{"formula": "Sr3Ru2O7", "sg": "Ccce", "xc": "DFT-r2SCAN", "states at the Fermi level per eV per atom of its element (Sr 4d)": 0.030, "states at the Fermi level per eV per atom of its element (Ru 4d)": 0.93, "states at the Fermi level per eV per atom of its element (O 2p)": 0.13}
{"formula": "Y2Au", "sg": "Pnma", "xc": "DFT-r2SCAN", "states at the Fermi level per eV per atom of its element (Y 4d)": 0.95, "states at the Fermi level per eV per atom of its element (Au 5d)": 0.072}
{"formula": "CoIrPt6", "sg": "I4/mmm", "xc": "DFT-r2SCAN", "states at the Fermi level per eV per atom of its element (Co 3d)": 0.82, "states at the Fermi level per eV per atom of its element (Ir 5d)": 0.94, "states at the Fermi level per eV per atom of its element (Pt 5d)": 0.62}
{"formula": "Sr2MgNbO6", "sg": "Fm-3m", "xc": "DFT-r2SCAN", "states at the Fermi level per eV per atom of its element (Sr 4d)": 0.032, "states at the Fermi level per eV per atom of its element (Nb 4d)": 0.007, "states at the Fermi level per eV per atom of its element (O 2p)": 0.51}
{"formula": "La2Si3", "sg": "Cmcm", "xc": "DFT-r2SCAN", "states at the Fermi level per eV per atom of its element (La 5d)": 0.68, "states at the Fermi level per eV per atom of its element (La 4f)": 0.12, "states at the Fermi level per eV per atom of its element (Si 3p)": 0.28}
{"formula": "LaZnSn", "sg": "P63/mmc", "xc": "DFT-r2SCAN", "states at the Fermi level per eV per atom of its element (La 5d)": 1.48, "states at the Fermi level per eV per atom of its element (La 4f)": 0.079, "states at the Fermi level per eV per atom of its element (Zn 3d)": 0.012, "states at the Fermi level per eV per atom of its element (Sn 5s)": 0.003, "states at the Fermi level per eV per atom of its element (Sn 5p)": 0.13}
{"formula": "ordered Au2In0.5Al0.5", "sg": "C2/m", "xc": "DFT-r2SCAN", "states at the Fermi level per eV per atom of its element (Au 5d)": 0.065, "states at the Fermi level per eV per atom of its element (In 5s)": 0.15, "states at the Fermi level per eV per atom of its element (In 5p)": 0.29, "states at the Fermi level per eV per atom of its element (Al 3p)": 0.28}
{"formula": "La2Au3In5", "sg": "Cmc21", "xc": "DFT-r2SCAN", "states at the Fermi level per eV per atom of its element (La 5d)": 0.70, "states at the Fermi level per eV per atom of its element (La 4f)": 0.11, "states at the Fermi level per eV per atom of its element (Au 5d)": 0.067, "states at the Fermi level per eV per atom of its element (In 5s)": 0.062, "states at the Fermi level per eV per atom of its element (In 5p)": 0.34}